Simulation summary

| Formula | Symmetry | System | Method | Result |
|---|---|---|---|---|
| manganese aluminum boride MAB phase | Cmmm, no. 65 | +1.2% biaxial strain in the (001) plane | PBEsol+DMFT | largest local d moment surviving at long times in the paramagnet 0.506 Bohr magnetons; maximum equal-time d-shell moment 1.886 Bohr magnetons; mass enhancement factor 1.657 |
| triclinic Co4FePtNi12 | P-1, no. 2 | -1% uniaxial strain along [100] | r2SCAN | total magnetic moment per atom 1.08 μ_B/atom |
| tetragonal AgSc2AsSe2 | I-4m2, no. 119 | on the lattice of AgIn2AsSe2 | PBEsol | elastic stiffness constant C33 57.44 GPa; elastic stiffness constant C44 9.07 GPa; Poisson's ratio (Voigt–Reuss–Hill average) 0.426; longitudinal sound velocity v_l (polycrystalline) 3.756 km/s; shear sound speed (polycrystalline) 1.350 km/s; Debye temperature from elastic constants 151.0 K |
| hydrogen bromide phase III | - | - | r2SCAN | m_e* 0.38 m_e |